Calculated properties

Pb$_{7}$Se$_{3}$Te$_{4}$ (No. 166) by r²SCAN (remark: doubtful) -> effective mass of electrons 0.15 m0
Pb4SnSe2Te3 (Imm2), +4.5% biaxial strain in the (010) plane, other dimensions held by PBEsol -> effective mass of electrons 0.15 m0
CaBrCl (Cmmm) by r²SCAN -> effective mass of electrons 0.72 m0
Cs$_{2}$TiF$_{2}$Br$_{2}$Cl$_{2}$ (No. 69) by r²SCAN (remark: doubtful) -> effective mass of electrons 2.66 m0
C$_{20}$H$_{14}$N$_{2}$ (No. 2), P = 1 GPa by non-SCC DFTB+LJ (tight binding) (remark: doubtful) -> effective mass of electrons 9.12 m0
In2GaSe2S (P3m1) by r²SCAN+D3(BJ) -> effective mass of electrons 0.14 m0
Ca$_{2}$TiO$_{4}$ (No. 139) by r²SCAN (remark: doubtful) -> effective mass of electrons 0.62 m0
Cd$_{2}$HfTiO$_{6}$ (No. 146), uniaxial strain ε = -3% along [0001] by N12 (remark: doubtful) -> effective mass of electrons 2.51 m0
Ga4AlP5 (R3m), +2.4% biaxial strain in the (0001) plane, other dimensions held by PBEsol -> effective mass of electrons 0.19 m0
YbAsO$_{4}$ (No. 141), uniaxial strain ε = -1.5% along [001] by HSE06 -> effective mass of electrons 0.42 m0
SrAu$_{2}$SiS$_{4}$ (No. 23) by LDA -> effective mass of electrons 0.32 m0
C$_{5}$H$_{3}$I$_{2}$N (No. 42), P = 2 GPa by rVV10 -> effective mass of electrons 0.77 m0
KRb3Li4Te4 (I4mm), -0.5% biaxial strain in the (001) plane by HSE06 -> effective mass of electrons 0.25 m0
C16H2Br2F10N4 (P-1), at 2 GPa by rVV10 (remark: doubtful) -> effective mass of electrons 4.66 m0
RbNiO$_{6}$I (No. 149), P = 6 GPa by PBEsol+U -> effective mass of electrons 2.36 m0
CuPS$_{3}$ (No. 136), P = 4 GPa by LDA (remark: doubtful: the result may have an error that comes from the set-up or the analysis) -> effective mass of electrons 4.79 m0